| Crystal | Symmetry | Case | Theory | Remark | Result |
|---|---|---|---|---|---|
| monoclinic HfO2 | P21/c | As_O center, charge state +1, at the O site coordinated by 3 Hf at 2.04–2.14 Å | DFT (r2SCAN) | - | Bader charge on a single O atom at 2.3 Å from the defect centre -1.25 e; Bader charge on a single Hf atom at 2.3 Å from the defect centre 2.48 e; Bader charge on a single Hf atom at 2.4 Å from the defect centre 2.49 e; Bader charge on a single Hf atom at 2.7 Å from the defect centre 2.60 e; q_Bader(O) for one atom 2.7 Å from the defect center (lower of 2 distinct values at this distance) -1.36 e; Bader charge on a single O atom at 2.7 Å from the defect centre, the higher of 2 distinct values there -1.29 e |
| amorphous SiO2 with 4.1 OH per nm² | - | surface O atom (bonded to H and Si; donating an H bond to O; level with the surface's top heavy atom; one of 2 alike) | r2SCAN on r2SCAN+rVV10 geometries | one small patch, and a learned potential made the glass; the surface is metastable, as it has a lower form | initial-state Bader charge of O (no core hole) -1.52 e; Bader charge of O with the core hole (hole charge included) -0.89 e; max–min spread in initial-state O 1s chemical shifts among like atoms 0.27 eV |
| F/a-Al2O3 at 7.2 F atoms nm⁻² | - | surface O atom (bonded to Mo of the adsorbate; 1.6 Å above the adsorbate-free surface's top heavy atom) beside reacted MoF6 (turned into F6MoO (with O from the slab, on Al)), adsorbed at an areal density of 0.90/nm² | r2SCAN on r2SCAN+rVV10 geometries | one small patch, and a learned potential made the glass; the surface is metastable, as it has a lower form; other products may be lower; less sure, as electrons probably drifted into a level that the hole pulls down | Bader charge of O with the core hole (hole charge included) -0.39 e |